First-principles data

[ωB97X-D3(BJ)] product complex of the gas-phase reaction Mo(N(CH3)2)4 + cyclo[NHSiH2NHSiH2] → Mo(cyclo[NSiH2NHSiH2])(N(CH3)2)3 + HN(CH3)2, singlet; second reactant: a molecular model of a silazane ring of two Si; surface modeled: silicon nitride: molybdenum–nitrogen distance for the bond that the reaction cleaves = 3.40 Å, MBO(Mo–N) for the bond broken during the reaction = 0.00, hydrogen–nitrogen distance for the bond that the reaction cleaves = 2.71 Å, MBO(H–N) for the bond broken during the reaction = 0.00, molybdenum–nitrogen distance for the bond that the reaction forms = 1.95 Å, MBO(Mo–N) for the bond formed during the reaction = 0.94